[MACE-MPA-0+D3(BJ) (machine-learned potential)] cubic CuBeP in F-43m: polycrystalline longitudinal elastic wave velocity vl = 5.947 km/s, transverse elastic wave velocity in the polycrystal = 2.273 km/s, elastic-constant Debye temperature TD = 333.4 K
[optB88-vdW] trigonal RbGeSbBr6 in P312, +2% [0001] uniaxial strain (remark: doubtful: it relaxed to a cell whose proportions differ from the given one's by over 8%): strain energy = 0.407 meV/atom, uniaxial tensile stress (negative in compression) = 0.170 GPa
[HISS] monoclinic SrP in C2/m: calculated band-gap energy = 0.00 eV
[DFT-PBEsol] rhombohedral ordered In2Si0.5Ge1.5O7 in R-3m (remark: doubtful): hole effective mass mh* harmonically averaged over directions = 4.716 m_0
[SevenNet-l3i5 (machine-learned potential)] orthorhombic Mg2GeO4 in Imma: Voigt–Reuss–Hill shear modulus = 84.86 GPa, Hill Young's modulus EH = 211.7 GPa, isotropic Poisson ratio (VRH) = 0.247, polycrystalline longitudinal elastic wave velocity vl = 7.823 km/s, transverse elastic wave velocity in the polycrystal = 4.534 km/s, elastic-constant Debye temperature TD = 681.0 K [observed: Mg2GeO4 (olivine structure, Pnma): longitudinal speed of sound = 7.4 km/s (polycrystal, bulk density 3.97 g/cm3), transverse speed of sound = 4.16 km/s (polycrystal, bulk density 4.038 g/cm3); Mg2GeO4 (spinel, Fd-3m): shear modulus = 110 GPa (single crystal, 298 K)]
[DFT-r2SCAN] Hf3ZrC in Pm-3m (remark: without LO-TO splitting): top zone-centre optical mode = 489 cm^-1
[rVV10] monoclinic GaIn5Se6 in Cm: me* = 0.11 m_0
[DFT-HSE06] LaScSb in P4/nmm: electronic density of states near the Fermi level (within about 0.4 eV) = 0.709 states/eV per atom, highest Gamma-point phonon wavenumber of the calculated cell = 243.1 cm^-1